Calculated properties

ωB97M-V/C-PCM//B3LYP-D4 predicts that the aqueous cleavage of the Si-O bond of Si(CH2NH2)(OH)2-OSiH3 (a cluster model of a low-k film or a silane's monolayer) by HF (plus 3 explicit H2O, etchant conc. 1 M, proceeding associatively) (remark: this method missed its lab check) has a complexation free energy at 25 °C (reactant complex minus separated reactants) of -71.0 kJ mol⁻¹, a first transition-state free energy referenced to the reactants at infinite separation (silicon–fluorine bond formation, 25 °C) of -42.4 kJ mol⁻¹, a ΔGIM relative to the sum of the isolated reactants (adduct intermediate, T = 25 °C) of -58.5 kJ mol⁻¹, a relative free energy of TS2 at 25 °C (Si-O cleavage, separated reactants taken as zero) of -23.6 kJ mol⁻¹ and a Gibbs free energy of the product complex relative to the separated reactants at 25 °C of -48.0 kJ mol⁻¹. LC-ωPBE-D3(BJ)/SMD//B3LYP-D4 gives Si nitride Si-N bond cleavage by OH⁻ (SiF3-NHSiH3 cluster, aqueous phase) (plus 3 explicit H2O, etchant conc. 1 M, proceeding associatively) (remark: this method missed its lab check) a complexation free energy at 25 °C (reactant complex minus separated reactants) of 13.2 kJ mol⁻¹, a ΔG_TS1 referenced to the separate reactants (Si–O bond making and H transfer, T = 25 °C) of 41.0 kJ mol⁻¹, a free energy of intermediate 1 (adduct) at 25 °C with respect to the separated reactants of -72.3 kJ mol⁻¹, a ΔG‡(TS2, H transfer) measured from the separated reactants at 25 °C of -14.2 kJ mol⁻¹, a second-intermediate free energy referenced to the free reactants (adduct, 25 °C) of -18.1 kJ mol⁻¹ and a free energy of adduct intermediate IM3 with respect to the isolated reactants at 25 °C of -41.4 kJ mol⁻¹. ωB97M-V/C-PCM//B3LYP-D4 predicts that Ge-H hydrolysis of GeH(GeH3)2-H by H2O (Ge cluster model, aqueous) (extra explicit H2O: 4, medium: pure water, mechanism: direct with no adduct) (remark: this method missed its lab check) has a complexation free energy at 25 °C (reactant complex minus separated reactants) of 43.8 kJ mol⁻¹, a relative Gibbs free energy of the TS for Ge–O formation, Ge–H cleavage and 5 H transfers at 25 °C (separated reactants = 0) of 205.6 kJ mol⁻¹ and a Gibbs free energy of the product complex relative to the separated reactants at 25 °C of 40.7 kJ mol⁻¹. r2SCAN-D4/SMD//B3LYP-D4 gives the reaction of Si(CH3)(OH)2–NHSiH3 (model compound for SiCN) with HF and the H3O⁺ ion that cleaves the Si–N linkage in water (1 M pre-complexed etchant, +3 explicit H2O, associative route) (remark: this method missed its lab check) a complexation free energy at 25 °C (reactant complex minus separated reactants) of 4.6 kJ mol⁻¹, a free energy of TS1 with respect to the isolated reactants at 25 °C (Si–F formation with 2 H transfers) of 23.2 kJ mol⁻¹, a free energy of intermediate 1 (adduct) at 25 °C with respect to the separated reactants of -8.9 kJ mol⁻¹, a second-intermediate free energy referenced to the free reactants (adduct, 25 °C) of -3.3 kJ mol⁻¹ and a Gibbs free energy of the product complex relative to the separated reactants at 25 °C of -67.6 kJ mol⁻¹. DLPNO-CCSD(T)/CBS//B3LYP-D4 plus ωB97M-V/SMD solvation gives the reaction of the HF2⁻ ion with GeH(SiH3)2-H (a cluster model of SiGe) in water that breaks the Ge-H bond (with 3 extra water molecules treated explicitly, 1 mol L⁻¹ etchant, direct pathway involving no adduct) (remark: this method missed its lab check) a complexation free energy at 25 °C (reactant complex minus separated reactants) of 29.0 kJ mol⁻¹, a Gibbs energy of the transition state relative to the separated reactants (2 Ge-F bonds form, Ge-H breaks and H transfer, 25 °C) of 153.6 kJ/mol and a Gibbs free energy of the product complex relative to the separated reactants at 25 °C of 36.5 kJ mol⁻¹. PBE0-D3(BJ)/SMD//B3LYP-D4 predicts that the aqueous hydrolysis of the Si-N bond of Si(NH2)3-N(SiH3)2 (Si3N4 cluster model) assisted by F⁻ (plus 3 explicit H2O, etchant conc. 1 M, proceeding associatively) (remark: this method missed its lab check) has a complexation free energy at 25 °C (reactant complex minus separated reactants) of 18.0 kJ mol⁻¹, a free energy of TS1 with respect to the isolated reactants at 25 °C (Si–O formation with 2 H transfers) of 83.4 kJ mol⁻¹, a ΔGIM relative to the sum of the isolated reactants (adduct intermediate, T = 25 °C) of 8.9 kJ mol⁻¹, a Gibbs free energy ΔG at 25 °C of the second transition state, involving cleavage of the Si–N bond and 2 hydrogen transfers, referenced to infinitely separated reactants of 84.6 kJ mol⁻¹ and a Gibbs free energy of the product complex relative to the separated reactants at 25 °C of -15.5 kJ mol⁻¹. PBE0-D3(BJ)/SMD//B3LYP-D4 predicts that H3PO4-assisted hydrolysis of the Si-O bond in SiF3-OB(OH)2 (a borosilicate glass cluster model) in aqueous solution (plus 3 explicit H2O, etchant conc. 1 M, proceeding associatively) (remark: this method missed its lab check) has a complexation free energy at 25 °C (reactant complex minus separated reactants) of 21.8 kJ mol⁻¹, a first transition-state free energy referenced to the reactants at infinite separation (silicon–oxygen bond formation, 25 °C) of 33.2 kJ mol⁻¹, a free energy of intermediate 1 (adduct) at 25 °C with respect to the separated reactants of 16.9 kJ mol⁻¹, a second-intermediate free energy referenced to the free reactants (adduct, 25 °C) of 7.7 kJ mol⁻¹, a free energy of adduct intermediate IM3 with respect to the isolated reactants at 25 °C of 36.7 kJ mol⁻¹ and a TS4 Gibbs energy ΔG referenced to the separate reactants at 25 °C (Si–O bond rupture) of 39.8 kJ mol⁻¹. PBE0-D3(BJ)/SMD//B3LYP-D4 predicts that the wet chemical oxidation of the Ge-Si bond in SiGe (cluster model GeH(GeH3)(SiH3)-SiH3) by HO2⁻ in water (3 extra explicit H2O, [etchant] = 1 M, multistep oxidation pathway) (remark: this method missed its lab check) has a complexation free energy at 25 °C (reactant complex minus separated reactants) of 19.8 kJ mol⁻¹, a first transition-state free energy referenced to the reactants at infinite separation (silicon–oxygen bond formation, 25 °C) of 37.0 kJ mol⁻¹, a Gibbs free energy change from the isolated reactants to the first intermediate, in which the bond remains intact, at 25 °C of 11.0 kJ mol⁻¹, a free energy of INT2 (bond broken, no replacement group bound) with respect to the isolated reactants at 25 °C of 14.9 kJ mol⁻¹, a Gibbs energy of the third transition state relative to the separated reactants (Ge-O forms and O-O breaks, 25 °C) of 46.8 kJ/mol and a Gibbs free energy of the product complex relative to the separated reactants at 25 °C of -390.4 kJ mol⁻¹. ωB97M-V/C-PCM//B3LYP-D4 predicts that H3O⁺-promoted hydrolysis of the B-F bond of [B(OH)F2-F]⁻ in water (dissociative reaction path, 1 M etchant, 3 added explicit waters) (remark: this method missed its lab check) has a complexation free energy at 25 °C (reactant complex minus separated reactants) of -2.0 kJ mol⁻¹, a Gibbs energy of the first transition state relative to the separated reactants (B-F breaks and H transfer, 25 °C) of 58.9 kJ/mol, a relative Gibbs free energy of the intermediate at 25 °C (bond broken and not replaced, separated reactants = 0) of 55.2 kJ mol⁻¹ and a Gibbs free energy of the product complex relative to the separated reactants at 25 °C of 21.1 kJ mol⁻¹. ωB97M-V/SMD//B3LYP-D4 gives the wet-etch step in which aqueous Cl⁻ breaks the Mo-O bond of the MoO3 cluster model MoO2(OH)-OMoO2OH (3 extra explicit H2O, [etchant] = 1 M, incoming ligand coordinates to the metal first) (remark: this method missed its lab check; includes the metal's uptake of water; the metal may hold too few waters; forms with a further bridge, which can be much lower, were left out) a complexation free energy at 25 °C (reactant complex minus separated reactants) of -7.8 kJ mol⁻¹, a first transition-state free energy referenced to the reactants at infinite separation (molybdenum–chlorine bond formation, 25 °C) of 25.3 kJ mol⁻¹, a relative free energy of the pre-cleavage intermediate carrying a new non-aqua ligand on the metal (25 °C, sum of isolated reactants set to zero) of 9.0 kJ mol⁻¹ and a Gibbs free energy of the product complex relative to the separated reactants at 25 °C of 12.3 kJ mol⁻¹. ωB97M-V/SMD//B3LYP-D4 gives Si–O bond cleavage in Si(OCH2CH3)3-OCH2CH3 via acid hydrolysis with H3O⁺ in water (plus 3 explicit H2O, etchant conc. 1 M, proceeding associatively) (remark: this method missed its lab check; probably too high, as the hydronium must stay beside the bond) a complexation free energy at 25 °C (reactant complex minus separated reactants) of 19.4 kJ mol⁻¹, a ΔG_TS1 referenced to the separate reactants (Si–O bond making and H transfer, T = 25 °C) of 78.6 kJ mol⁻¹, a ΔGIM relative to the sum of the isolated reactants (adduct intermediate, T = 25 °C) of 60.6 kJ mol⁻¹, a ΔG(TS2, Si–O cleavage + H transfer) vs. separated reactants at 25 °C of 74.4 kJ mol⁻¹ and a Gibbs free energy of the product complex relative to the separated reactants at 25 °C of 22.6 kJ mol⁻¹. ωB97M-V/SMD//B3LYP-D4 gives Si-Si bond cleavage in Si(OH)3-SiH3 (a cluster model of silicon) by F⁻ in aqueous solution (plus 6 explicit H2O, etchant conc. 1 M, proceeding associatively) (remark: this method missed its lab check) a complexation free energy at 25 °C (reactant complex minus separated reactants) of 3.0 kJ mol⁻¹, a first transition-state free energy referenced to the reactants at infinite separation (silicon–fluorine bond formation, 25 °C) of 25.7 kJ mol⁻¹, a free energy of intermediate 1 (adduct) at 25 °C with respect to the separated reactants of 17.7 kJ mol⁻¹, a Gibbs free energy of TS2 (Si–Si bond cleavage) relative to the separated reactants at 25 °C of 39.4 kJ mol⁻¹, a Gibbs energy of the 2nd intermediate with respect to the infinitely separated reactants at 25 °C (bond ruptured, new group attached to the centre) of 13.1 kJ mol⁻¹ and a ΔG‡ for H transfer via TS3 measured from the separated reactants at 25 °C of 13.7 kJ mol⁻¹. ωB97M-V/SMD//B3LYP-D4 predicts that the aqueous oxidation of the Si-H bond of SiH(SiH3)2-H (a cluster model of silicon) by H2O2 (3 further explicit waters, etchant at 1 mol/L, multistep oxidation) (remark: this method missed its lab check) has a complexation free energy at 25 °C (reactant complex minus separated reactants) of 30.3 kJ mol⁻¹, a ΔGIM relative to the sum of the isolated reactants (adduct intermediate, T = 25 °C) of 111.5 kJ mol⁻¹, a TS2 free energy at 25 °C referenced to infinitely separated reactants (H-O bond making, Si-H and O-O bond breaking) of 145.8 kJ mol⁻¹ and a Gibbs free energy of the product complex relative to the separated reactants at 25 °C of -383.7 kJ mol⁻¹. ωB97M-V/SMD//B3LYP-D4 predicts that the aqueous oxidation of the Si-Si bond of SiH2(OH)-Si(SiH3)(GeH3)2 (a cluster model of SiGe) by HO2⁻ (3 further explicit waters, etchant at 1 mol/L, multistep oxidation) (remark: this method missed its lab check) has a complexation free energy at 25 °C (reactant complex minus separated reactants) of -5.8 kJ mol⁻¹, a first transition-state free energy referenced to the reactants at infinite separation (silicon–oxygen bond formation, 25 °C) of 21.1 kJ mol⁻¹, a ΔGIM relative to the sum of the isolated reactants (adduct intermediate, T = 25 °C) of -4.8 kJ mol⁻¹, a G_rel of TS2 (Si–O formation + Si–Si scission + O–O scission + H transfer, 25 °C, zero at isolated reactants) of 22.1 kJ mol⁻¹ and a Gibbs free energy of the product complex relative to the separated reactants at 25 °C of -514.4 kJ mol⁻¹. LC-ωPBE-D3(BJ)/SMD//B3LYP-D4 predicts that the Si-O bond-breaking step for hydrogen silsesquioxane (cluster model SiH3-OSiH3) reacting with HF in water (plus 3 explicit H2O, etchant conc. 1 M, proceeding associatively) (remark: this method missed its lab check) has a complexation free energy at 25 °C (reactant complex minus separated reactants) of 31.9 kJ mol⁻¹, a free energy of intermediate 1 (adduct) at 25 °C with respect to the separated reactants of 52.1 kJ mol⁻¹, a second-intermediate free energy referenced to the free reactants (adduct, 25 °C) of 26.2 kJ mol⁻¹ and a Gibbs free energy of the product complex relative to the separated reactants at 25 °C of 22.0 kJ mol⁻¹. ωB97M-V/SMD//B3LYP-D4 predicts that Si nitride Si-N bond cleavage by OH⁻ (Si(NH2)3-NHSi(OH)3 cluster, aqueous phase) (plus 3 explicit H2O, etchant conc. 1 M, proceeding associatively) (remark: this method missed its lab check) has a complexation free energy at 25 °C (reactant complex minus separated reactants) of -5.0 kJ mol⁻¹, a ΔG_TS1 referenced to the separate reactants (Si–O bond making and H transfer, T = 25 °C) of 48.6 kJ mol⁻¹, a free energy of intermediate 1 (adduct) at 25 °C with respect to the separated reactants of 35.0 kJ mol⁻¹, a second-intermediate free energy referenced to the free reactants (adduct, 25 °C) of -16.0 kJ mol⁻¹, a Gibbs energy ΔG of transition state 3 (involving 2 hydrogen transfers) at 25 °C referenced to the reactants at infinite separation of 17.9 kJ mol⁻¹ and a free energy of adduct intermediate IM3 with respect to the isolated reactants at 25 °C of -7.3 kJ mol⁻¹. ωB97M-V/SMD//B3LYP-D4 predicts that the aqueous cleavage of the Si-Si bond of SiH2(SiH3)-SiH3 (a cluster model of silicon) by H2F3⁻ (3 further explicit waters, etchant at 1 mol/L, associative path) (remark: this method missed its lab check) has a complexation free energy at 25 °C (reactant complex minus separated reactants) of 29.6 kJ mol⁻¹, a free energy of TS1 with respect to the isolated reactants at 25 °C (Si–F formation with 2 H transfers) of 70.9 kJ mol⁻¹, a ΔGIM relative to the sum of the isolated reactants (adduct intermediate, T = 25 °C) of 64.4 kJ mol⁻¹, a ΔG(25 °C) for separated reactants → TS2 (2 H transfers accompanying Si–Si cleavage) of 100.3 kJ mol⁻¹ and a Gibbs free energy of the product complex relative to the separated reactants at 25 °C of -62.9 kJ mol⁻¹. r2SCAN-D4/SMD//B3LYP-D4 predicts that water attack that cleaves the Nb–N bond of the oxidized niobium nitride surface model NbO(OH)2-NHNbO(OH)2 in an aqueous medium (pure-water hydrolysis, 3 explicit water molecules added) (remark: this method missed its lab check; includes the metal's uptake of water; the metal may hold too few waters; forms with a further bridge, which can be much lower, were left out) has a complexation free energy at 25 °C (reactant complex minus separated reactants) of -61.3 kJ mol⁻¹, a Gibbs free energy of activation for Nb–N bond cleavage at 25 °C relative to the separated reactants of -36.3 kJ mol⁻¹ and a Gibbs free energy of the product complex relative to the separated reactants at 25 °C of -110.0 kJ mol⁻¹. r2SCAN-D4/SMD//B3LYP-D4 gives the Si-O bond-breaking step in wet etching of a silylated oxide or low-k film by aqueous NH2O⁻ (cluster model Si(CH3)3-OSi(OH)3) (plus 3 explicit H2O, etchant conc. 1 M, proceeding associatively) (remark: this method missed its lab check) a complexation free energy at 25 °C (reactant complex minus separated reactants) of -28.7 kJ mol⁻¹, a first transition-state free energy referenced to the reactants at infinite separation (silicon–oxygen bond formation, 25 °C) of 68.8 kJ mol⁻¹, a ΔGIM relative to the sum of the isolated reactants (adduct intermediate, T = 25 °C) of 48.9 kJ mol⁻¹, a relative free energy of TS2 at 25 °C (Si-O cleavage, separated reactants taken as zero) of 64.1 kJ mol⁻¹ and a Gibbs free energy of the product complex relative to the separated reactants at 25 °C of 7.7 kJ mol⁻¹. ωB97M-V/SMD//B3LYP-D4 gives aqueous Si–O scission in a Si(OSiH3)2F-OSiH3 cluster used to model SiO2 (H2O as the attacking species, F⁻ as the assisting anion) (plus 3 explicit H2O, etchant conc. 1 M, proceeding associatively) (remark: this method missed its lab check) a complexation free energy at 25 °C (reactant complex minus separated reactants) of 17.7 kJ mol⁻¹, a first transition-state free energy referenced to the reactants at infinite separation (silicon–oxygen bond formation, 25 °C) of 45.9 kJ mol⁻¹, a free energy of intermediate 1 (adduct) at 25 °C with respect to the separated reactants of 35.2 kJ mol⁻¹, a ΔG(TS2, 2 H transfers) vs. separated reactants at 25 °C of 48.0 kJ mol⁻¹, a second-intermediate free energy referenced to the free reactants (adduct, 25 °C) of 34.5 kJ mol⁻¹ and a relative Gibbs energy of TS3 (Si-O scission and H transfer, 25 °C, separated reactants = 0) of 45.3 kJ mol⁻¹. LC-ωPBE-D3(BJ)/SMD//B3LYP-D4 predicts that the wet-etch step in which aqueous F⁻ breaks the Ge-H bond of the germanium model cluster Ge(GeH3)(OH)2-H (plus 3 explicit H2O, etchant conc. 1 M, proceeding associatively) (remark: this method missed its lab check) has a complexation free energy at 25 °C (reactant complex minus separated reactants) of 33.3 kJ mol⁻¹, a first transition-state free energy referenced to the reactants at infinite separation (germanium–fluorine bond formation, 25 °C) of 54.2 kJ mol⁻¹, a free energy of intermediate 1 (adduct) at 25 °C with respect to the separated reactants of 51.3 kJ mol⁻¹, a relative free energy of TS2 at 25 °C (Ge-H cleavage, separated reactants taken as zero) of 142.2 kJ mol⁻¹, a Gibbs energy of the 2nd intermediate with respect to the infinitely separated reactants at 25 °C (bond ruptured, new group attached to the centre) of 142.4 kJ mol⁻¹ and a Gibbs energy ΔG of transition state 3 (involving 2 hydrogen transfers) at 25 °C referenced to the reactants at infinite separation of 154.1 kJ mol⁻¹. ωB97M-V/SMD//B3LYP-D4 gives water attack facilitated by HF(aq) on the SiN_x model cluster SiF3-N(SiH3)2 with rupture of the Si–N bond (plus 3 explicit H2O, etchant conc. 1 M, proceeding associatively) (remark: this method missed its lab check) a complexation free energy at 25 °C (reactant complex minus separated reactants) of 29.6 kJ mol⁻¹, a ΔG_TS1 referenced to the separate reactants (Si–F bond making and H transfer, T = 25 °C) of 31.6 kJ mol⁻¹, a free energy of intermediate 1 (adduct) at 25 °C with respect to the separated reactants of -8.9 kJ mol⁻¹, a ΔG‡(TS2, H transfer) measured from the separated reactants at 25 °C of 21.4 kJ mol⁻¹, a second-intermediate free energy referenced to the free reactants (adduct, 25 °C) of 6.3 kJ mol⁻¹ and a Gibbs free energy of TS3 (Si-O bond formation) relative to the separated reactants at 25 °C of 13.1 kJ mol⁻¹. r2SCAN-D4/SMD//B3LYP-D4 predicts that the aqueous oxidation of the Si-Si bond of SiH2-SiH2 in the ring SiH2(SiH2)3 (a cluster model of amorphous silicon) by peracetic acid (3 extra explicit H2O, [etchant] = 1 M, multistep oxidation pathway) (remark: this method missed its lab check) has a complexation free energy at 25 °C (reactant complex minus separated reactants) of 28.7 kJ mol⁻¹, a Gibbs energy change on forming the intermediate (bond not yet broken) from the isolated reactants at 25 °C of 65.1 kJ mol⁻¹, a Gibbs free energy of TS2 (Si–O bond formation, Si–Si and O–O bond cleavage, 2 H transfers) relative to the separated reactants at 25 °C of 55.2 kJ mol⁻¹ and a Gibbs free energy of the product complex relative to the separated reactants at 25 °C of -491.5 kJ mol⁻¹. PBE0-D3(BJ)/SMD//B3LYP-D4 predicts that the aqueous cleavage of the Si-O bond of Si(CH3)3-OSiH3 (a cluster model of a low-k organosilicate) by water (helped by F⁻) (with 3 extra water molecules treated explicitly, 1 mol L⁻¹ etchant, direct pathway involving no adduct) (remark: this method missed its lab check) has a complexation free energy at 25 °C (reactant complex minus separated reactants) of 32.9 kJ mol⁻¹, a Gibbs energy of the transition state relative to the separated reactants (Si-O forms, Si-O breaks and H transfer, 25 °C) of 117.0 kJ/mol and a Gibbs free energy of the product complex relative to the separated reactants at 25 °C of 31.6 kJ mol⁻¹.